First-principles data

r2SCAN ΔSCF on r2SCAN+rVV10 geometries run on hydroxylated wurtzite ZnO(0001) (5.6 bridging OH/nm²), Sn atom (in Br3Sn; bonded to 3 Br, and to 2 O of the surface) of the adsorbed product of the step O-H* + SnBr4 → O-SnBr3* + HBr, coverage 0.92 × 10¹⁴ cm⁻² (remark: not checked against measurements; the slab has an unscreened polarization field; the product may have lower forms) finished: initial-state term of ΔEB(Sn 3d5/2) relative to Sn attached to 4 Br in SnBr4 gas = -3.13 eV